Calculated properties

Calculations on Mn2CoGe (manganese cobalt germanide) (#216) (-3% biaxial strain parallel to (001)) with HSE06 (remark: doubtful: the run may have ended in a false, metastable or unconverged electronic or spin state) yield a density of states within about 0.2 eV of the Fermi energy of 0.172 states/eV per atom, a spin polarization near EF of 57.83 %, a maximum site-projected spin moment of 3.980 μB, a strain energy per atom of 3.225 meV atom⁻¹ and a mean in-plane stress σ∥ (positive = tensile) of -0.844 GPa.
With LDA, we obtain for CuPd (P-6m2) a density of states within about 0.2 eV of the Fermi energy of 0.463 states/eV per atom and an average Fermi velocity of 6.371 10⁵ m/s.
With LDA, we obtain for SrNiAuAg intermetallic (#160) a density of states within about 0.2 eV of the Fermi energy of 0.520 states/eV per atom and an average Fermi velocity of 5.271 10⁵ m/s.
Calculations on Ni3In (Pm-3m) (-2.4% uniaxial strain along [001]) with r2SCAN yield a density of states within about 0.2 eV of the Fermi energy of 0.698 states/eV per atom, an average Fermi velocity of 2.919 10⁵ m/s, a spin polarization near EF of -63.94 %, a maximum site-projected spin moment of 0.371 μB, a strain energy per atom of 2.591 meV atom⁻¹ and an axial stress under uniaxial loading (tensile positive) of -2.728 GPa.
Calculations on Ti6InSb2 (titanium indium antimonide) (#189) with HSE06 yield a density of states within about 0.2 eV of the Fermi energy of 0.369 states/eV per atom.
With PBEsol, we obtain for Y3Rh2In intermetallic (#123) a density of states within about 0.2 eV of the Fermi energy of 0.514 states/eV per atom, a ħω_p (directional average) of 3.968 eV, a basal-plane Drude plasma energy ħω_p of 4.259 eV, a ħω_p,c of 3.309 eV, a ⟨ρλ⟩ (orientational average) of 17.33 10⁻¹⁶ Ω m² and a ρλ perpendicular to the c-axis of 15.04 10⁻¹⁶ Ω m².
Calculations on Ca2La4CoNi3 (Cm) (+2% biaxial strain in the (001) plane, other dimensions held) with r²SCAN+SOC yield a density of states within about 0.2 eV of the Fermi energy of 0.851 states/eV per atom, a strain energy per atom of 6.551 meV atom⁻¹ and a mean in-plane stress σ∥ (positive = tensile) of 1.886 GPa.
With rVV10, we obtain for Ti3Se2 (I4/mmm) a density of states within about 0.2 eV of the Fermi energy of 0.518 states/eV per atom, a G_Hill of 37.62 GPa, an isotropic Young's modulus in the Voigt–Reuss–Hill (VRH) scheme of 92.85 GPa, a second-order elastic constant C11 of 179.5 GPa, a second-order elastic constant C12 of 76.22 GPa and a second-order elastic constant C13 of 16.48 GPa.
With AM05, we obtain for Mo2AlRh intermetallic (#25) a density of states within about 0.2 eV of the Fermi energy of 0.635 states/eV per atom and an average Fermi velocity of 3.556 10⁵ m/s.
Calculations on Ti3MoC2N2 (#99) with optB86b-vdW yield a density of states within about 0.2 eV of the Fermi energy of 0.435 states/eV per atom.
Calculations on ScRhAu2 intermetallic (#123) with TPSS yield a density of states within about 0.2 eV of the Fermi energy of 0.172 states/eV per atom.
Calculations on CaYIrRh3 intermetallic (#160) with HSEsol yield a density of states within about 0.2 eV of the Fermi energy of 0.575 states/eV per atom.
With BLYP, we obtain for MoP (P-6m2) (+2% biaxial strain in the (11-20) plane, other dimensions held) a density of states within about 0.2 eV of the Fermi energy of 0.484 states/eV per atom, an average Fermi velocity of 5.163 10⁵ m/s, a ħω_p (directional average) of 4.874 eV, a ⟨ρλ⟩ (orientational average) of 12.02 10⁻¹⁶ Ω m², a strain energy per atom of 17.43 meV atom⁻¹ and a mean in-plane stress σ∥ (positive = tensile) of 8.765 GPa.
With LDA, we obtain for ZrZnNi4 (F-43m) (at 2.5 GPa) a density of states within about 0.2 eV of the Fermi energy of 0.608 states/eV per atom.
With vdW-DF3-opt2, we obtain for Zr2AuZn (P4/mmm) a density of states within about 0.2 eV of the Fermi energy of 0.981 states/eV per atom and an average Fermi velocity of 3.510 10⁵ m/s.
Calculations on alpha′-Ag3In (+3.6% [110]/[001] shear strain) with rMGGAC yield a density of states within about 0.2 eV of the Fermi energy of 0.286 states/eV per atom and an average Fermi velocity of 12.59 10⁵ m/s.